Calculated properties

At the r2SCAN level, the (Ag_Zn–H_i) defect complex in zinc-blende ZnS [F-43m, #216] (charge 0, C3v symmetry, local vibrational mode: the 4th highest of 4, mostly of atoms other than the defect's H, in a phonon gap) (remark: its lab check passed, but had no case like this) shows a Δω_harm (H→D at the defect) of -2.2 1/cm, a ratio of harmonic wavenumbers before and after replacing the H atom in the defect with deuterium of 1.010 and a harmonic frequency shift Δω for ³⁴S substituting for one ³²S at a distance of 1.37 Å from the defect's hydrogen of -4.4 1/cm. According to r²SCAN with a full core hole, an O atom (neighbours In at 2.07 Å (which has 5 O), In at 2.15 Å (5 O), In at 2.21 Å (6 O), In at 2.30 Å (6 O)) in am-In2O3 (melt-quench model no. 5, without defects, 1 eV smearing, energy calibration from the experimental ZnO peak position) (remark: such values missed their lab check; a learned potential made the glass) has a leading-edge position of the O K-edge XAS at σ_abs = 0.25 Mb of 531.36 eV, an E_centroid (O K-edge XAS, 528–548 eV) of 538.52 eV, an E_peak (O K-edge XAS, peak 1 of 3) of 533.0 eV, an O K-edge XAS peak position (peak 2 of 3) of 537.8 eV and an O K-edge XANES peak position (peak 3 of 3) of 540.8 eV. According to HSE06 ΔSCF on r²SCAN+rVV10 geometries, a surface Al atom (bonded to 5 O; 2.4 Å below the adsorbate-free surface's top heavy atom; one of 2 alike) beside intact adsorbed pyridine on bare amorphous Al2O3 (coverage 0.90 per nm²) (remark: one small patch, and a learned potential made the glass; its calibration, in a metal, may not carry over; a bond of the surface opens) has a BE(Al 2p3/2) relative to E_vac of the surface prior to adsorption (single-line experimental calibration) of 80.10 eV. According to r2SCAN, the 11 non-hydroxyl O atoms (those within 4 Å of the defect) at interstitial H (charge -1; as a hydroxyl; nearest metals Zn at 2.3 Å, Zn at 2.4 Å, Zn at 2.4 Å, In at 2.7 Å and Zn at 2.8 Å) in amorphous In-Zn mixed oxide with a molar In-to-Zn ratio of 1:3 (remark: not checked against measurements; a learned potential made the glass; it may ionize in a larger cell; metals trap two of the electrons, and in HSE06 such forms are almost never as stable as charge +1; includes a lasting rearrangement of the glass; without the cell's charged background, about 0.2 eV higher per unit of positive charge) has a mean O 1s binding energy shift in the initial-state approximation, relative to the same atoms without the defect of -0.17 eV. According to RPBE on r²SCAN geometries, Pt_Ti in a-TiSi (averaged over sites) (remark: not checked against measurements; a learned potential made the glass) has an E_sub with μ_Pt and μ_Ti set to the bulk elements of 0.09 eV. According to HSE06 on r²SCAN+rVV10 geometries, P21/c Hf0.25Zr0.75O2 with 6.25% of the cations replaced by Ba, charge-balanced by O vacancies at 3.12% site concentration (unstressed, disorder represented by a single Zr23Hf7Ba2O62 quasirandom cell) (remark: not checked against measurements) has a relative energy (polar Pca2_1 phase = 0) of -34.9 meV per formula unit. At the r2SCAN level, an O atom (bonded to 2 In and 2 Ga; to 1 In and 2 Ga without the defect; 2.42 Å from the defect) at interstitial H (charge -1; as H on metal; nearest metals Ga at 1.9 Å, Ga at 2.0 Å, In at 2.0 Å, Zn at 2.6 Å and In at 3.3 Å) in non-crystalline In–Ga–Zn oxide with [In]:[Ga]:[Zn] = 2:3:1 (remark: not checked against measurements; a learned potential made the glass; usually not the lowest form at this charge; without the cell's charged background, about 0.2 eV higher per unit of positive charge; with the core hole its sign may differ) shows an initial-state oxygen 1s core-electron binding energy minus its mean value in the film without defects of 0.08 eV and an initial-state ΔBE(O 1s) vs. the same atom without the defect of -0.19 eV. According to harmonic transition-state theory on r²SCAN+rVV10//rev-vdW-DF2, O2* dissociation to 2 O* on CO/Ru(0001) at a coverage of 9.8 CO/nm² (surface cell area 1.02 nm²) (remark: the same calculation in rev-vdW-DF2 missed its lab check on clean surfaces' barriers) has a log10 of the forward rate coefficient in s⁻¹ at 200 °C of 11.6, a log10 of the forward rate coefficient in s⁻¹ at 300 °C of 11.8, a log10 of the forward rate coefficient in s⁻¹ at 400 °C of 12.0 and a log10 of the reverse rate constant in s⁻¹ at 300 °C, per site at unit coverages of -18.1. According to r²SCAN molecular dynamics, the recoil ejection of Cl from the surface of initially bare NiAl(110), then modified (added Cl: 8.7 per nm²) (kick along the outward normal to the Cl atom, which has 1 Cl-Ni and 2 Cl-Al bonds to the surface and is outermost, 0.92 nm² cell at 0 K) (remark: not checked against measurements; the fragment may still share charge with the slab where its flight was stopped; from the kinematics of one elastic head-on hit from behind, so not a sputtering threshold) has a minimum He projectile energy E_min for the threshold recoil of 10.3 eV, a minimum Ne projectile energy E_min for the threshold recoil of 4.04 eV, a minimum Ar projectile energy E_min for the threshold recoil of 3.75 eV, a minimum Kr projectile energy E_min for the threshold recoil of 4.47 eV, a minimum Xe projectile energy E_min for the threshold recoil of 5.58 eV and a threshold electron energy for knock-on ejection of 57.2 keV. At the r2SCAN level, a Zn atom (bonded to 4 O; 3.69 Å from the defect) at an O vacancy holding one H (charge -1; as H on metal; the missing O was bonded to 1 In and 3 Zn; nearest metals In at 1.6 Å, Zn at 2.0 Å, Zn at 2.0 Å, Zn at 2.2 Å and Zn at 3.1 Å) in non-crystalline In–Ga–Zn oxide with [In]:[Ga]:[Zn] = 2:1:3 (remark: not checked against measurements; a learned potential made the glass; it may ionize in a larger cell; metals trap two of the electrons, and in HSE06 such forms are almost never as stable as charge +1; without the cell's charged background, about 0.2 eV higher per unit of positive charge; with the core hole its sign may differ) shows an initial-state zinc 1s core-electron binding energy minus its mean value in the film without defects of 0.08 eV and an initial-state ΔBE(Zn 1s) vs. the same atom without the defect of -0.05 eV. At the r²SCAN+rVV10 on rescaled rev-vdW-DF2 geometries level, inward migration of Si at the N-terminated (10-11) surface of ε-TaN (1.2 Si atoms/nm², from the most stable surface site to the most stable site 2.15–4.3 Å below the surface) (remark: not checked against measurements; the saddle leads to a state with a displaced host atom) shows an overall barrier height excluding zero-point energy of 8.91 eV. At the r²SCAN with HSE06 band edges level, a Ru_La center in rhombohedral perovskite LaAlO3 (remark: such peaks were too low in GaN) shows a vertical emission energy for radiative hole capture by the -1 state of 1.79 eV. At the HSE06 on r²SCAN geometries level, an O atom (bonded to 1 In, 1 Ga and 1 Zn; 2.89 Å from the defect) at an O vacancy with one H 2.2 Å away (charge -1; as H on metal; the missing O was bonded to 1 In, 1 Ga and 2 Zn; the metals nearest to the vacant site are Zn at 1.4 Å, Ga at 1.5 Å, Zn at 2.0 Å, In at 2.4 Å and Zn at 3.4 Å) in amorphous In-Ga-Zn oxide (In:Ga:Zn = 4:2:3) (remark: such values missed their lab check; a learned potential made the glass; it may ionize in a larger cell; metals trap two of the electrons, and in HSE06 such forms are almost never as stable as charge +1) shows a ¹⁷O quadrupolar coupling constant C_Q of 5.98 MHz. At the HISS level, a near-interface As vacancy at Al2O3 on As-terminated In0.5Ga0.5As(001) (6.8 Å into the In0.5Ga0.5As from interface 1, the upper As-terminated (001) face of In0.5Ga0.5As against Al2O3, site bonded to 2 Ga + 2 In) (remark: one site in one model; one charge is only metastable; the same calculation in HSE06 missed its lab check) shows a thermodynamic charge transition level ε(+3/+1) referenced to the In0.5Ga0.5As valence band maximum of -0.09 eV, a thermodynamic charge transition level ε(+2/+1) referenced to the In0.5Ga0.5As valence band maximum of -0.38 eV, a thermodynamic charge transition level ε(+1/0) referenced to the In0.5Ga0.5As valence band maximum of 0.98 eV, a thermodynamic charge transition level ε(+1/-1) referenced to the In0.5Ga0.5As valence band maximum of 0.97 eV and a thermodynamic charge transition level ε(0/-1) referenced to the In0.5Ga0.5As valence band maximum of 0.96 eV. At the ωB97M-V/SMD//B3LYP-D4 with 12 explicit outer waters level, the [Rh(C3H4N2)(OH)(H2O)4]²⁺ complex in water (octahedral, singlet, ligand bound by 1 ring N, protonated at ring N; ligand, in any protonation state: imidazole) shows a net intrinsic atomic orbital charge of the outer-sphere water molecules of 0.43 e. According to r²SCAN+rVV10, a surface Rh atom (bonded to 9 Rh, and to Cl and Mo of the adsorbate; 0.1 Å above the adsorbate-free surface's top heavy atom; one of 2 alike) beside the adsorbed product of the step MoOCl4 → MoOCl3* + Cl* on bare Rh(111) (coverage 1.01 per nm²) (remark: the product may have lower forms) has a length of the shortest rhodium–rhodium bond of 2.64 angstrom, a maximum bond distance r_max(Rh–Rh) of 2.78 angstrom, a Rh–Cl bond length to the adsorbate of 2.45 angstrom and a Rh–Mo bond length to the adsorbate of 3.03 angstrom. At the BEEF-vdW + harmonic transition-state theory on rescaled rev-vdW-DF2 geometries and vibrations level, F penetration into NiSi(010) (Ni/Si termination) (axis convention b < a < c, the least-bound F of an adlayer with θ(F) = 5.2 nm⁻² (3 per cell), other F atoms remaining on the surface, hop from the preferred adsorption site to the preferred site 0–2.15 Å deep) (remark: not checked against measurements; rough, as the saddle is mainly a motion of other atoms; the saddle leads to a state with a displaced host atom) shows a log₁₀ rate constant (s⁻¹) at 200 °C of -29.2, a log₁₀ rate constant (s⁻¹) at 300 °C of -21.9 and a log₁₀ rate constant (s⁻¹) at 400 °C of -16.8. At the r2SCAN level, an O atom (of a hydroxyl; neighbours Zn at 1.98 Å (which has 4 O), Zn at 1.98 Å (4 O), Zn at 2.15 Å (5 O); H at 0.972 Å; 0.97 Å from the defect) at interstitial H (charge -1; as a hydroxyl; nearest metals Zn at 2.4 Å, Zn at 2.5 Å, Zn at 2.5 Å, Zn at 2.8 Å and Zn at 3.1 Å) in amorphous Ga-Zn mixed oxide with a molar Ga-to-Zn ratio of 1:5 (remark: not checked against measurements; a learned potential made the glass; it may ionize in a larger cell; metals trap two of the electrons, and in HSE06 such forms are almost never as stable as charge +1; without the cell's charged background, about 0.2 eV higher per unit of positive charge; with the core hole its sign may differ) shows an initial-state oxygen 1s core-electron binding energy minus its mean value in the film without defects of 0.76 eV and an initial-state ΔBE(O 1s) vs. the same atom without the defect of 0.69 eV. At the r²SCAN+rVV10//rev-vdW-DF2 level, the reaction CH3CCHC(CH3)O* → CH3CCHCCH3* + O* on Al/Cu-terminated θ-CuAl2(101) (remark: not checked against measurements; the surface itself rearranges) shows a reaction energy for separately adsorbed reactants and products of -0.87 eV. At the HSE06 level, interstitial O near the SiO2/Si0.75Ge0.25(110) interface, with Si0.75Ge0.25 strained to match Si (d = 0.3 Å from interface 1 into Si0.75Ge0.25, q = 0: 2 Si neighbours, q = -2: 2 Si neighbours) (remark: one site in one model; its rebonding leaves an atom further out short of a bond; this method missed its lab check) shows an effective Hubbard correlation energy U of the defect at charge -1 of -3.04 eV. At the r²SCAN molecular dynamics level, one impact of a neutral 25 eV Kr atom on non-crystalline SiO2 with Si-CH3 groups at 4.1 per nm² (θ_i = 0°, aimed at a spot 0.1 Å from the highest-lying Si atom, trajectory line 1.28 Å from H lying 1.7 Å above the top and 1.40 Å from C lying 0.8 Å above the top, T = 0 K, depth counted down from the host's highest atom, negative above it) (remark: the total energy wasn't well conserved; one trajectory, not a mean; a learned potential made the glass) shows a ΔE_pot at 1.3 fs of -0.01 eV, a ΔE_pot at 10.3 fs of 0.08 eV, a ΔE_pot at 19.3 fs of 0.67 eV, a ΔE_pot at 28.3 fs of 1.79 eV, a ΔE_pot at 37.3 fs of 3.56 eV and a ΔE_pot at 47.8 fs of 9.39 eV. At the RPBE level, an isolated Al adatom on W(110) under 1.5% biaxial compressive strain (remark: not checked against measurements) shows a hopping barrier along the easiest diffusion direction of 0.512 eV. According to r²SCAN+rVV10, (In, La)-codoped w-AlN with In on 16.7% and La on 16.7% of cation sites (unstressed, disorder represented by a single Al32In8La8N48 quasirandom cell) has an average effective coordination number of N of 3.3 and a mean bond distance of N to its bonded neighbours of 1.954 angstrom. At the level of a mean-field microkinetic model on RPBE//rev-vdW-DF2 (worse than guessing on published processes), thermal ALD of ZrSi2 on Si-terminated ZrSi2(021) (axes c < a < b) from Zr(CH3)2Cp2, then SiH2Cl2 (doses: 10 Pa for 2 s then 100 Pa for 10 s, with 5 s purges) (remark: this model missed its lab check; the model has no sink for the precursor's carbon, so any that stays limits growth; some by-products' volatility is assumed; no growth of ZrSi2; that may be false, as this functional puts deposition too far uphill) shows a net areal density of Si atoms added per cycle at 100 °C of 0.00 atoms/nm², a net areal density of Zr atoms added per cycle at 100 °C of 0.00 atoms/nm², a net areal density of Si atoms added per cycle at 200 °C of 0.00 atoms/nm², a net areal density of Zr atoms added per cycle at 200 °C of 0.00 atoms/nm², a net areal density of Si atoms added per cycle at 300 °C of 0.00 atoms/nm² and a net areal density of Zr atoms added per cycle at 300 °C of 0.00 atoms/nm². According to PBEsol ΔSCF on r²SCAN geometries, B on Mg's site next to Sc on Mg's site in MgO [Fm-3m] (charge +2, atom: Sc with 6 O at 2.05 to 2.17 Å, part of the defect) (remark: such values missed their lab check, which had only other elements) has a Sc 2p binding energy minus that of scandium substituting for magnesium in charge state +1 of 0.06 eV. At the r²SCAN+rVV10//rev-vdW-DF2 level, the decomposition of chemisorbed or physisorbed CH3CH(CH)N to surface-bound CH3C(CH)N and H on Co/Si-terminated CoSi2(110) (remark: the same calculation in rev-vdW-DF2 missed its lab check) shows an activation barrier relative to the adsorbed reactant of 0.65 eV. According to PBEsol on r²SCAN geometries, the recoil ejection of GaCl from the surface of GaN(0001), with three Cl for every four top Ga atoms (kick along the outward normal to the group GaCl as a whole with ligands that it shared with its neighbours, which has 3 Ga-N, 1 Ga-Cl and 1 Cl-Ga bonds to the surface and whose Ga lies 2.12 Å below the highest atom, 1.05 nm² cell at 0 K) (remark: not checked against measurements) has a frozen-geometry removal energy E_rem of neutral GaCl of 7.73 eV. According to DD-RSH-CAM, interstitial Pd in gamma-InSe [R3m] (remark: a lower state may be missing; less sure for a partly filled d or f shell; this method missed its lab check) has a (0/+1) level relative to the valence band maximum of 0.21 eV and a (0/+1) level's depth below the conduction band minimum of 1.23 eV. At the PBEsol on rescaled r²SCAN geometries level, a Cl_i center in HfC [Fm-3m, #225] (most stable configuration, Cl chemical potential from HCl (reactant) and H2 (product)) (remark: not checked against measurements) shows a heat of solution without zero-point correction of 5.18 eV and an E_sol incl. r2SCAN ZPE of 5.19 eV. At the r2SCAN level, an O atom (bonded to 2 Ga and 2 Zn; 3.08 Å from the defect) at an O vacancy holding one H (charge +1; as H on metal; the missing O was bonded to 4 Zn; nearest metals Zn at 1.7 Å, Zn at 1.9 Å, Zn at 2.1 Å, Zn at 2.4 Å and Zn at 3.4 Å) in amorphous Ga-Zn oxide (Ga:Zn = 1:2) (remark: such values missed their lab check; a learned potential made the glass) shows a ¹⁷O quadrupolar coupling constant C_Q of 2.07 MHz and an electric-field-gradient (EFG) asymmetry η of 0.85. At the HSE06 level, vanadium (V, which isn't a vacancy) on Ga's site in zinc-blende GaAs [F-43m] (charge -1, spin 3/2, about C3v symmetry, nucleus: Ga with 4 As at 2.44 to 2.47 Å, 3.98 Å from the atom with the most spin, mean of 6 alike) (remark: the isotropic part lacks core polarization) shows a ⁶⁹Ga isotropic hyperfine coupling of 28.0 MHz and an axial hyperfine coupling constant b of ⁶⁹Ga (with A∥ = a + 2b) of 0.80 MHz. According to r2SCAN, a Ga atom (bonded to 6 O; 3.13 Å from the defect) at an O vacancy (charge +2; the missing O was bonded to 3 Ga; nearest metals Ga at 2.1 Å, Ga at 2.1 Å, Ga at 2.2 Å, Ga at 3.1 Å and Ga at 3.1 Å) in amorphous Ga2O3 (remark: not checked against measurements; a learned potential made the glass; without the cell's charged background, about 0.2 eV higher per unit of positive charge; with the core hole its sign may differ) has an initial-state gallium 1s core-electron binding energy minus its mean value in the film without defects of -0.05 eV and an initial-state ΔBE(Ga 1s) vs. the same atom without the defect of 0.27 eV.